MoIr5 [Cmmm]; DFT-r2SCAN; shear modulus G 221 GPa; Young's modulus 551 GPa